Q: What does r2SCAN+U give for MoFeF6 in Pmn21?
A: The bulk modulus is 30 GPa.

Q: What does r2SCAN+U give for MnRu2O6 in P-31m?
A: The bulk modulus is 115 GPa.

Task: estimate the r²SCAN result for B2 ReTi.
Answer: bulk modulus 241 GPa

Q: What does r2SCAN+U give for HfIn3Fe3CoO12 in P63mc?
A: The bulk modulus is 182 GPa.